HSE06-D3(BJ)//r2SCAN+rVV10 predicts that a neutral Ge atom on Ga's site in (2×2) reconstruction of clean GaAs(111)B (surface supercell of 1.66 nm²) (remark: r2SCAN+rVV10 missed its lab check; includes a rearrangement of the surface) has a segregation energy from the 6th to the 2nd atomic layer, negative if favorable of -0.30 eV.